Computed values

## willemite-II Si3N4 (I-43d)
DFT (PBE) results
remark: doubtful: it includes the strain energy of another functional's geometry
relative total energy (P63/m phase taken as zero): 94.13 meV per atom